Simulation summary

α-quartz SiO2(10-10) with 7.6 vicinal OH/nm², O atom (bonded to O and Si of the surface) of adsorbed atomic O, coverage 0.76 × 10¹⁴ cm⁻²
functional: HSE06 ΔSCF on r²SCAN+rVV10 geometries
remark: not checked against measurements; at best metastable, as a reacted form is lower; a bond of the surface opens; less sure, as electrons probably drifted into a level that the hole pulls down
core-level O 1s binding-energy shift (relative to O bonded to 2 H in gaseous H2O): -0.58 eV

amorphous Al2O3 on monolayer MoS2, O atom (bonded to 2 Al at 1.73 to 1.76 Å with an angle of 116°; 3.5 Å from the defect's centre; 1.7 Å into the amorphous Al2O3 from the interface) at an O dangling bond (backed by two Al) (charge +1; 0.1 Å into the amorphous Al2O3 from the interface) in a stack
functional: PBEsol ΔSCF on HSE06+D3(BJ) geometries
remark: atoms' shifts narrowly missed their lab check; one small model of the interface; includes a wider rearrangement of the stack; atoms move off their sites; the defect has rebonded away from its first site
core-level O 1s binding-energy shift (relative to the mean line inside the amorphous Al2O3 without the defect): -1.07 eV
initial-state part of the O 1s shift (relative to the mean line inside the amorphous Al2O3 without the defect): -0.61 eV
final-state (screening) part of the O 1s shift (relative to the mean line inside the amorphous Al2O3 without the defect): -0.46 eV

amorphous HfO2/amorphous In3GaZn2O8 heterostructure, O atom (bonded to 1 H at 0.96 Å, 1 Zn at 2.14 Å and 2 Hf at 2.15 to 2.76 Å; bonded to the added H; 1.0 Å into the amorphous HfO2 from the interface) at interstitial H (charge +1; 0.2 Å into the amorphous HfO2 from the interface) in a stack
functional: HSE06 ΔSCF
remark: atoms' shifts narrowly missed their lab check; one small model of the interface
core-level O 1s binding-energy shift (relative to the mean line inside the amorphous HfO2 without the defect): 1.92 eV

Ga-Zn-O in the amorphous phase (Ga:Zn at. ratio 2:1), O atom (neighbours Ga at 1.79 Å (which has 4 O), Ga at 1.88 Å (4 O), Zn at 1.94 Å (4 O)), no defects, quench #8
functional: LAK ΔSCF on r²SCAN geometries
remark: not checked against measurements; a learned potential made the glass
core-level O 1s binding-energy shift (relative to its element's mean in the defect-free film): -0.05 eV

amorphous Al2O3 on amorphous InGaZnO4, O atom (bonded to 3 Ga at 1.88 to 1.98 Å; 2.3 Å from the defect's centre; 4.1 Å into the amorphous InGaZnO4 from the interface) at N on O's site with added H (charge +5; spin moment 1 μB; 3.7 Å into the amorphous InGaZnO4 from the interface) in a stack
functional: PBEsol ΔSCF on HSE06 geometries
remark: atoms' shifts narrowly missed their lab check; one small model of the interface; the mean of any spin-split line; includes a wider rearrangement of the stack; an unsure alignment; atoms move off their sites
core-level O 1s binding-energy shift (relative to the same atom without the defect): 1.11 eV

amorphous In-Zn oxide (In:Zn = 1:3), O atom (neighbours Zn at 1.93 Å (which has 4 O), Zn at 1.94 Å (4 O), Zn at 1.94 Å (4 O), In at 2.26 Å (6 O)), defect-free, quenched sample 5
functional: HSE06 ΔSCF on r²SCAN geometries
remark: not checked against measurements; a learned potential made the glass
core-level O 1s binding-energy shift (relative to its element's mean in the defect-free film): -0.20 eV

fluorinated bixbyite Y2O3(111), with 3.1 bridging F per nm², O atom (in C5HF6O2; bonded to C, and to Y of the surface; one of 2 alike) of reacted hexafluoroacetylacetone (enol) (split into C5HF6O2 (on Y) and H (on O)), coverage 0.52 per nm²
functional: PBEsol ΔSCF on r²SCAN+rVV10 geometries
remark: not checked against measurements; other products may be lower; less sure, as electrons probably drifted into a level that the hole pulls down
core-level O 1s binding-energy shift (relative to O bonded to C in gaseous Hhfac): -1.94 eV

HZO (Pc), La_Hf-C_O associate, polar orthorhombic phase, Hf and Zr in alternate (001) planes, charge -1, on the O site with 2 Hf at 2.12 to 2.24 Å and 2 Zr at 2.15 to 2.26 Å, atom: O with 1 Zr at 2.02 Å, 1 Hf at 2.05 Å and 1 La at 2.29 Å, 2.3 Å from the defect
functional: r²SCAN ΔSCF
remark: such values missed their lab check
core-level O 1s binding-energy shift (relative to the same site in the perfect crystal): -0.46 eV
core-level O 1s binding-energy shift (relative to the mean over O's sites in the perfect crystal): -0.68 eV
initial-state part of the O 1s shift (relative to the same site in the perfect crystal): -0.44 eV
final-state (screening) part of the O 1s shift (relative to the same site in the perfect crystal): -0.02 eV

SiO2 on Si(001) under 1.5% biaxial compression, O atom (bonded to 2 Si at 1.65 to 1.68 Å with an angle of 137°; 2.9 Å from the defect's centre; 0.5 Å into the Si from the interface) at a Si vacancy (charge 0; 2.1 Å into the Si from the interface) in a stack
functional: HSE06 ΔSCF
remark: atoms' shifts narrowly missed their lab check; one small model of the interface; includes this model's interface dipole
core-level O 1s binding-energy shift (relative to the mean line inside the amorphous SiO2 without the defect): -1.69 eV

monoclinic hafnium dioxide (P21/c), F_i-Ba_Hf associate, charge -1, on the O site with 3 Hf at 2.04 to 2.14 Å, atom: O with 1 O at 1.49 Å, 3 Hf at 2.11 to 2.84 Å and 1 Ba at 2.70 Å, part of the defect
functional: PBEsol ΔSCF on r²SCAN geometries
remark: such values missed their lab check; less sure, as charge may have moved towards the hole
core-level O 1s binding-energy shift (relative to the mean over O's sites in the perfect crystal): 1.67 eV

bare (0001)-oriented slab of hexagonal La2O3, O atom (bonded to H and C, and to La of the surface; donating an H bond to O) of intact adsorbed hexafluoroacetylacetone (enol), coverage 0.83 × 10¹⁴ cm⁻²
functional: PBEsol ΔSCF on r²SCAN+rVV10 geometries
remark: not checked against measurements; a little less sure, as it converged slowly
core-level O 1s binding-energy shift (relative to O bonded to H and C in gaseous Hhfac): -3.08 eV

amorphous indium gallium zinc oxide with an atomic ratio of In:Ga:Zn = 1:3:2, O atom (of those within 4 Å) whose 1s level changes most at an O vacancy holding two H (charge 0)
functional: r²SCAN ΔSCF
remark: not checked against measurements; a learned potential made the glass; some sites aren't minima in HSE06; some sites include a lasting rearrangement of the glass
core-level O 1s binding-energy shift (relative to its element's mean in the defect-free film, mean over 8 sites): -0.27 eV
core-level O 1s binding-energy shift (relative to its element's mean in the defect-free film, lowest of 8 sites): -1.13 eV
core-level O 1s binding-energy shift (relative to its element's mean in the defect-free film, highest of 8 sites): 0.41 eV
scatter (1σ) of the core-level O 1s binding-energy shift (over 8 sites): 0.43 eV

amorphous indium gallium zinc oxide with an atomic ratio of In:Ga:Zn = 2:3:1, O atom (neighbours Ga at 1.85 Å (which has 4 O), Zn at 2.02 Å (4 O), Ga at 2.15 Å (6 O), In at 2.17 Å (5 O); 3.77 Å from the defect) at an O vacancy (charge +2; the missing O was bonded to 1 In, 2 Ga and 1 Zn; nearest metals In at 2.0 Å, Ga at 2.0 Å, Zn at 2.2 Å, Ga at 2.4 Å and Ga at 3.4 Å)
functional: LAK ΔSCF on r²SCAN geometries
remark: not checked against measurements; a learned potential made the glass; includes a lasting rearrangement of the glass; without the cell's charged background, about 0.2 eV higher per unit of positive charge
core-level O 1s binding-energy shift (relative to its element's mean in the defect-free film): 0.25 eV

Ga2O3 with an amorphous structure, O atom (of a hydroxyl; neighbours Ga at 1.88 Å (which has 4 O), Ga at 1.94 Å (5 O); H at 0.976 Å; 0.98 Å from the defect) at interstitial H (charge +1; as a hydroxyl; nearest metals Ga at 2.5 Å, Ga at 2.5 Å, Ga at 2.8 Å, Ga at 2.9 Å and Ga at 3.2 Å)
functional: r²SCAN ΔSCF
remark: a learned potential made the glass; includes a lasting rearrangement of the glass; without the cell's charged background, about 0.2 eV higher per unit of positive charge
core-level O 1s binding-energy shift (relative to its element's mean in the defect-free film): 1.68 eV

nitrided SiO2/4H-SiC (polar faces), O atom (bonded to 2 Si at 1.59 to 1.61 Å with an angle of 137°; 3.7 Å from the defect's centre; 3.1 Å into the amorphous SiO2 from the interface at the Si face (0001) of 4H-SiC) at a Si dangling bond (backed by three C) with added F (charge 0; at the interface at the Si face (0001) of 4H-SiC) in a stack
functional: PBEsol ΔSCF on HSE06 geometries
remark: atoms' shifts narrowly missed their lab check; one small model of the interface
core-level O 1s binding-energy shift (relative to the same atom without the defect): -0.05 eV
initial-state part of the O 1s shift (relative to the same atom without the defect): -0.07 eV
final-state (screening) part of the O 1s shift (relative to the same atom without the defect): 0.02 eV

amorphous indium gallium zinc oxide with an atomic ratio of In:Ga:Zn = 3:2:1, O atom (neighbours Ga at 1.84 Å (which has 5 O), Ga at 1.87 Å (5 O), Zn at 1.94 Å (5 O); 2.4 Å from the defect) at interstitial H (charge -1; as H on metal; nearest metals In at 1.8 Å, Ga at 2.5 Å, Zn at 2.7 Å, In at 3.0 Å and Ga at 3.1 Å)
functional: r²SCAN ΔSCF
remark: not checked against measurements; a learned potential made the glass; usually not the lowest form at this charge; without the cell's charged background, about 0.2 eV higher per unit of positive charge
core-level O 1s binding-energy shift (relative to its element's mean in the defect-free film): -0.46 eV

amorphous ZrO2/amorphous Al2O3 heterostructure, O atom (bonded to 1 Al at 1.77 Å and 2 Zr at 1.96 to 2.62 Å; 1.5 Å from the defect's centre; 0.3 Å into the amorphous ZrO2 from the interface) at an O vacancy (charge +2; 1.1 Å into the amorphous Al2O3 from the interface) in a stack
functional: HSE06 ΔSCF
remark: atoms' shifts narrowly missed their lab check; one small model of the interface
core-level O 1s binding-energy shift (relative to the mean line inside the amorphous ZrO2 without the defect): 0.99 eV

amorphous indium gallium zinc oxide with an atomic ratio of In:Ga:Zn = 10:1:1, O atom (neighbours In at 2.03 Å (which has 5 O), In at 2.03 Å (6 O), In at 2.12 Å (5 O); 3.04 Å from the defect) at interstitial H (charge -1; as H on metal; nearest metals In at 1.7 Å, Zn at 2.2 Å, Ga at 3.0 Å, In at 3.1 Å and In at 3.5 Å)
functional: r²SCAN ΔSCF
remark: not checked against measurements; a learned potential made the glass; usually not the lowest form at this charge; includes a lasting rearrangement of the glass; without the cell's charged background, about 0.2 eV higher per unit of positive charge
core-level O 1s binding-energy shift (relative to its element's mean in the defect-free film): -0.43 eV

Al2O3 on (0001) GaN, O atom (bonded to 3 Al at 1.81 to 1.97 Å; 1.6 Å from the defect's centre; 3.4 Å into the amorphous Al2O3 from the interface at the N face (000-1) of GaN) at interstitial H (charge +1; 2.1 Å into the amorphous Al2O3 from the interface at the N face (000-1) of GaN) in a stack
functional: r²SCAN ΔSCF on HSE06 geometries
remark: atoms' shifts narrowly missed their lab check; one small model of the interface; the glass has partly ordered; includes a wider rearrangement of the stack
core-level O 1s binding-energy shift (relative to the mean line inside the amorphous Al2O3 without the defect): 0.74 eV

In2O3 with an amorphous structure, O atom (of a hydroxyl; neighbours In at 2.24 Å (which has 5 O), In at 2.33 Å (6 O), In at 2.34 Å (6 O); H at 0.971 Å; 0.97 Å from the defect) at interstitial H (charge -1; as a hydroxyl; nearest metals In at 2.5 Å, In at 2.6 Å, In at 2.6 Å, In at 2.7 Å and In at 3.0 Å)
functional: r²SCAN ΔSCF
remark: a learned potential made the glass; it may ionize in a larger cell; metals trap two of the electrons, and in HSE06 such forms are almost never as stable as charge +1; includes a lasting rearrangement of the glass; without the cell's charged background, about 0.2 eV higher per unit of positive charge
core-level O 1s binding-energy shift (relative to its element's mean in the defect-free film): 1.63 eV

zircon-type hafnium orthosilicate, V_O-Y_Hf associate, charge +1, atom: O with 2 Si at 1.65 to 1.76 Å and 1 Hf at 2.29 Å, 4.2 Å from the defect
functional: r²SCAN ΔSCF
remark: such values missed their lab check
core-level O 1s binding-energy shift (relative to the perfect crystal): 1.60 eV
initial-state part of the O 1s shift (relative to the perfect crystal): 1.41 eV
final-state (screening) part of the O 1s shift (relative to the perfect crystal): 0.19 eV

amorphous indium gallium zinc oxide with an atomic ratio of In:Ga:Zn = 3:1:1, O atom (neighbours Ga at 1.88 Å (which has 3 O), In at 2.07 Å (5 O), In at 2.10 Å (6 O); 2.94 Å from the defect) at an O vacancy (charge 0; the missing O was bonded to 2 In, 1 Ga and 1 Zn; nearest metals Ga at 1.4 Å, In at 2.0 Å, In at 2.2 Å, Zn at 2.6 Å and Ga at 3.2 Å)
functional: HSE06 ΔSCF on r²SCAN geometries
remark: not checked against measurements; a learned potential made the glass; it may ionize in a larger cell
core-level O 1s binding-energy shift (relative to its element's mean in the defect-free film): -0.40 eV

(001) silicon with ZrO2 over an interlayer of SiO2, O atom (bonded to 2 Si at 1.63 to 1.64 Å with an angle of 166°; 2.8 Å from the defect's centre; 2.8 Å into the amorphous SiO2 from the Si/SiO2 interface at the channel's upper face) at interstitial H (charge 0; spin moment 1 μB; 1.3 Å into the amorphous SiO2 from the Si/SiO2 interface at the channel's upper face) in a stack
functional: PBEsol ΔSCF on HSE06 geometries
remark: atoms' shifts narrowly missed their lab check; one small model of the interface; the mean of any spin-split line
core-level O 1s binding-energy shift (relative to the same atom without the defect): -0.03 eV

amorphous HfO2/amorphous In2O3 heterostructure, O atom (bonded to 1 H at 1.02 Å and 3 In at 2.17 to 2.26 Å; bonded to the added H; 3.4 Å into the amorphous In2O3 from the interface) at an O vacancy with added 2 H (charge +4; 5.2 Å into the amorphous In2O3 from the interface) in a stack
functional: r²SCAN ΔSCF on HSE06 geometries
remark: atoms' shifts narrowly missed their lab check; one small model of the interface; includes a wider rearrangement of the stack; an unsure alignment; the passivant doesn't stay bonded at the defect
core-level O 1s binding-energy shift (relative to the same atom without the defect): 2.08 eV